Calculated properties

Formula & System & Functional & Remark & Kinetic isotope effect on the reverse rate, hydrogen over deuterium (at 125 °C) & Kinetic isotope effect on the reverse rate, hydrogen over deuterium (at 400 °C) \\
\hline
O_3≡Si• defect near the SiO2/Si(001) interface (model 3) & 3.6 Å into the amorphous SiO2 from interface 2, total charge 0, reaction: Si• + H2O → Si-OH + H & r²SCAN + harmonic transition-state theory & one path at one site in one model; the bonds that change differ from those named; the products have a lower arrangement; only H's modes are counted; no tunnelling; not checked against measurements & 1.3 & 1.4 \\
O vacancy near the interface of SiO2 on a Si0.5Ge0.5(001) layer strained to the Si lattice & 5.7 Å into the amorphous SiO2 from interface 1, total charge 0, reaction: Si-Si + H2 → Si-H + H-Si & r²SCAN + harmonic transition-state theory & one path at one site in one model; only H's modes are counted; no tunnelling; not checked against measurements & 2.6 & 1.9 \\